Calculated properties

We ran PBEsol on a freestanding 0.79-nm-thick (0001)-oriented thin film of Co (P6₃/mmc) (4 atomic layers, with 9.6 F atoms/nm² adsorbed in an ordered layer on the top face) (remark: not checked against measurements) and found that its energy of adsorption per fluorine atom from 1/2 F₂, negative when bound, neglecting zero-point vibrations is -3.07 eV.